Computed values

LDA predicts that In2B2PAs3 (010) [Cm, #8] (film 9.3 angstroms in thickness) has an ionization potential of 4.54 eV.
r2SCAN50 gives neutral O in an interstitial position (O_{i}) in Ca3STe2 [P-3m1, #164] (supercell of 24 atoms) a calculated widest gap in the density of states around E_F of 4.023 eV and a calculated energy gap between occupied and unoccupied states of 4.023 eV.
LDA+U predicts that TiSnSi2O8 [Pmmm, #47] has a cell volume per atom of 9.6 Å³/atom.
r²SCAN gives Si at the P position (Si_{P}) in Ga6N3P2As [C222, #21] (sublattice concentration 1/4) a cell parameter a of 5.082 Å, a b of 14.76 Å, a c-axis lattice parameter of 5.031 Å, an average distance from the dopant site to its 4 nearest neighbors of 2.350 Å and a relative change in volume per atom of 0.886 %.
HSE06 gives the (001) surface of RbO4I [I41/a] (6.5 Å film) a CBM depth below vacuum of 3.99 eV.
rVV10 predicts that a sheet of NbTi2Sn2S10 [C2/m] (1 layer) has a WF of 5.96 eV.
SevenNet-l3i5 (machine-learned potential) predicts that ScCrAs2 [R-3m] has a lowest zone-centre optic mode frequency (negative when imaginary) of 135.2 1/cm.
r2SCAN+rVV10 predicts that LaAu7Zn5 [C2, #5] has a DOS within ~0.4 eV of E_F of 0.334 states/eV per atom.
AM05 gives CaMgYZn (110) [F-43m, #216] (film 5.2 angstroms in thickness) a WF of 2.19 eV.
r2SCAN+SOC predicts that MgPt3Ga3 (0001) [R-3, #148] (film 11.5 angstroms in thickness) (remark: doubtful: it includes the strain energy of another functional's geometry) has a surface formation energy of 1.12 J/m2.
SevenNet-l3i5 (machine-learned potential) gives Ba2TlPCl2 [P-6m2, #187] a cell volume per atom of 36.8 Å³/atom.
HSE06 gives the (110) surface of IrNi3CuAl5 [P4mm] (4.1 Å film) (remark: doubtful: it includes the strain energy of another functional's geometry) a surface formation energy of 1.75 J/m2.
PET-OMat-S (machine-learned potential) gives Ti2MoCo3Si3 [Amm2, #38] a shear modulus (VRH average) of 96.51 GPa, a Hill Young's modulus E_H of 248.9 GPa, a Poisson's ratio (Voigt–Reuss–Hill average) of 0.289, a v_L (polycrystal) of 7.080 km s⁻¹, a shear sound speed (polycrystalline) of 3.854 km s⁻¹ and a Debye temperature from elastic constants of 546.4 K.
HSE06 predicts that ordered Ta0.1Nb0.9 (101) [P4/mmm, #123] (film 6.4 angstroms in thickness) has a calculated energy gap of 0.00 eV.
LDA gives ZrTa5Nb4 (110) [P4/mmm, #123] (film 9.3 angstroms in thickness) a WF of 4.25 eV.
PBEsol predicts that CaNbB4 (11-20) [P6/mmm, #191] (film 7.7 angstroms in thickness) has a surface formation energy of 2.78 J/m2.